BaAu3Bi3 (space group P63/m), (0001) surface, 7.2 Å film by HSE => VBM depth below vacuum 3.99 eV